{"compound": "Bi2ZrO5", "space_group": "Fdd2", "method": "r2SCAN+rVV10", "ρ [g/cm³]": 7.78, "decomposition energy ΔE_d (compound minus competing phases) [meV/atom]": 65, "cohesive energy [eV per atom]": 5.37}